tetragonal LaYCo4B4 (space group P4/mmm) was studied in r2SCAN meta-GGA, where its La-site Vzz equals -24.6 ×10²¹ V/m², its EFG asymmetry (La) equals 0.00, its La quadrupolar coupling constant CQ (absolute value) equals 122 MHz, its highest pure quadrupole resonance frequency of lanthanum equals 26.2 MHz, its Y-site Vzz equals -9.85 ×10²¹ V/m² and its EFG asymmetry (Y) equals 0.00.
monoclinic Ba6PdAu2 (space group P21/c) was studied in r2SCAN meta-GGA, where its Pd-site Vzz equals -3.29 ×10²¹ V/m², its EFG asymmetry (Pd) equals 0.60, its Pd quadrupolar coupling constant CQ (absolute value) equals 52.5 MHz and its highest pure quadrupole resonance frequency of palladium equals 14.8 MHz.
Within r²SCAN+rVV10, monoclinic NaLi5At6 (space group C2/m) is found to have a Na-site Vzz of 0.054 ×10²¹ V/m², an EFG asymmetry (Na) of 0.40, a Na quadrupolar coupling constant CQ (absolute value) of 0.135 MHz and a highest pure quadrupole resonance frequency of sodium of 0.070 MHz.
orthorhombic RbNaPdSb2 (space group Cmcm) was studied in r²SCAN+rVV10, where its Sb-site Vzz equals 27.9 ×10²¹ V/m², its EFG asymmetry (Sb) equals 0.07, its Sb quadrupolar coupling constant CQ (absolute value) equals 366 MHz and its highest pure quadrupole resonance frequency of antimony equals 110 MHz.
Within r²SCAN+rVV10, monoclinic BiHgSbS4 (space group C2/m) is found to have a Bi-site Vzz of -17.2 ×10²¹ V/m², an EFG asymmetry (Bi) of 0.29, a Bi quadrupolar coupling constant CQ (absolute value) of 175 MHz, a highest pure quadrupole resonance frequency of bismuth of 29.0 MHz, a Sb-site Vzz of -22.3 ×10²¹ V/m² and an EFG asymmetry (Sb) of 0.03.
Within r2SCAN meta-GGA, tetragonal CaCo4Sn4Ge2 (space group I-42m) is found to have a Ca-site Vzz of 3.92 ×10²¹ V/m², an EFG asymmetry (Ca) of 0.00, a Ca quadrupolar coupling constant CQ (absolute value) of 3.87 MHz, a highest pure quadrupole resonance frequency of calcium of 0.829 MHz, a Co-site Vzz of -4.50 ×10²¹ V/m² and an EFG asymmetry (Co) of 0.14.
orthorhombic Sc2ZrNi4Ge4 (space group Immm) was studied in r2SCAN meta-GGA, where its Sc-site Vzz equals -1.08 ×10²¹ V/m², its EFG asymmetry (Sc) equals 0.78, its Sc quadrupolar coupling constant CQ (absolute value) equals 5.74 MHz, its highest pure quadrupole resonance frequency of scandium equals 1.15 MHz, its Zr-site Vzz equals 0.54 ×10²¹ V/m² and its EFG asymmetry (Zr) equals 0.60.
Within r2SCAN meta-GGA, rhombohedral CaSc3Pd8 (space group R3m) is found to have a Ca-site Vzz of 0.12 ×10²¹ V/m², an EFG asymmetry (Ca) of 0.00, a Ca quadrupolar coupling constant CQ (absolute value) of 0.119 MHz and a highest pure quadrupole resonance frequency of calcium of 0.025 MHz.